## cubic Th₃Ni₃Sb₄ (I-43d), (110) facet
r2SCAN results
remark: on (110), nearest to Ni and Th
dissociation barrier of adsorbed NH₃ (r2SCAN): 0.82 eV
r²SCAN transition state energy for dissociative chemisorption of NH₃: -0.37 eV

## cubic HoNi₄Tl (F-43m), (100) facet
r2SCAN results
remark: on (100), N next to Ho, H to Ho and Ni
dissociation barrier of adsorbed NH₃ (r2SCAN): 0.76 eV
r²SCAN transition state energy for dissociative chemisorption of NH₃: -0.29 eV
final-state energy for NH₃ dissociation onto adjacent sites (r2SCAN): -1.03 eV

## tetragonal Ba₄Zn₂O (P4/nmm), (001) facet
r2SCAN results
remark: on the first side of (001), N next to Ba, H to Ba and O
dissociation barrier of adsorbed NH₃ (r2SCAN): 0.06 eV
r²SCAN transition state energy for dissociative chemisorption of NH₃: -0.41 eV

## orthorhombic TaW₃B₄ (Imm2), (001) facet
r2SCAN results
remark: on the first side of (001), N next to W, H to B and W
dissociation barrier of adsorbed NH₃ (r2SCAN): 1.49 eV
dissociative adsorption barrier of gas-phase NH₃ (r2SCAN): 0.27 eV
final-state energy for NH₃ dissociation onto adjacent sites (r2SCAN): -0.10 eV
r²SCAN transition state energy for dissociative chemisorption of NH₃: 0.27 eV

## cubic Ca₃ZnO (Pm-3m), (100) facet
r2SCAN results
remark: on the Ca2O side of (100), N next to Ca, H to Ca and O
dissociation barrier of adsorbed NH₃ (r2SCAN): 0.73 eV
dissociative adsorption barrier of gas-phase NH₃ (r2SCAN): 0.08 eV
r²SCAN transition state energy for dissociative chemisorption of NH₃: 0.08 eV

## hexagonal CaZnSi (P6₃/mmc), (0001) facet
r2SCAN results
remark: on (0001), N next to Ca, H to Ca and Si
dissociation barrier of adsorbed NH₃ (r2SCAN): 0.60 eV
r²SCAN transition state energy for dissociative chemisorption of NH₃: -0.26 eV
final-state energy for NH₃ dissociation onto adjacent sites (r2SCAN): -1.70 eV

## rhombohedral CaYHf₈C₃N₇ (R3m), (0001) facet
r2SCAN results
remark: on the second side of (0001), N next to Ca, H to Ca and N
dissociation barrier of adsorbed NH₃ (r2SCAN): 0.39 eV
r²SCAN transition state energy for dissociative chemisorption of NH₃: -0.64 eV

## CuSc7S6 (R-3), (3-2-12) surface
r2SCAN results
remark: on (3−2−12), N next to Sc, H to Cu and Sc
dissociation barrier of adsorbed NH₃ (r2SCAN): 0.85 eV
r²SCAN transition state energy for dissociative chemisorption of NH₃: -0.09 eV
final-state energy for NH₃ dissociation onto adjacent sites (r2SCAN): -1.21 eV

## Hf3Ni3Sb4 (I-43d), (110) surface
r2SCAN results
remark: on (110), N next to Hf, H to Hf and Ni
dissociation barrier of adsorbed NH₃ (r2SCAN): 0.96 eV
r²SCAN transition state energy for dissociative chemisorption of NH₃: -0.57 eV
final-state energy for NH₃ dissociation onto adjacent sites (r2SCAN): -1.62 eV

## Ba5Zn3O (P4/mmm), (001) surface
r2SCAN results
remark: on the BaO side of (001), N next to Ba, H to Ba and O
dissociation barrier of adsorbed NH₃ (r2SCAN): 0.24 eV
r²SCAN transition state energy for dissociative chemisorption of NH₃: -0.32 eV

## Zr2CO (Fd-3m), (100) surface
r2SCAN results
remark: on (100), N next to Zr, H to C and Zr
dissociation barrier of adsorbed NH₃ (r2SCAN): 0.81 eV
r²SCAN transition state energy for dissociative chemisorption of NH₃: -0.2 eV

## monoclinic Lu₄GaTe₃ (P2/c), (10-1) facet
r2SCAN results
remark: on (10−1), N next to Lu, H to Ga and Lu
dissociation barrier of adsorbed NH₃ (r2SCAN): 0.94 eV
r²SCAN transition state energy for dissociative chemisorption of NH₃: -0.25 eV
final-state energy for NH₃ dissociation onto adjacent sites (r2SCAN): -1.21 eV

## orthorhombic Sc₂SnO (Pnma), (210) facet
r2SCAN results
remark: on (210), N next to Sc, H to Sc and Sn
dissociation barrier of adsorbed NH₃ (r2SCAN): 1.29 eV
dissociative adsorption barrier of gas-phase NH₃ (r2SCAN): 0.14 eV
r²SCAN transition state energy for dissociative chemisorption of NH₃: 0.14 eV

## Sc2CSe (R-3m), (10-14) surface
r2SCAN results
remark: on (10−14), N next to Sc, H to C and Sc
dissociation barrier of adsorbed NH₃ (r2SCAN): 0.66 eV
r²SCAN transition state energy for dissociative chemisorption of NH₃: -0.32 eV

## La5NSe4 (P-1), (-121) surface
r2SCAN results
remark: on (−121), N next to La, H to La and N
dissociation barrier of adsorbed NH₃ (r2SCAN): 0.45 eV
r²SCAN transition state energy for dissociative chemisorption of NH₃: -0.33 eV

## Al2BiSb (I-42d), (110) surface
r2SCAN results
remark: on (110), N next to Al, H to Sb
dissociation barrier of adsorbed NH₃ (r2SCAN): 1.32 eV
r²SCAN transition state energy for dissociative chemisorption of NH₃: -0.07 eV
final-state energy for NH₃ dissociation onto adjacent sites (r2SCAN): -0.57 eV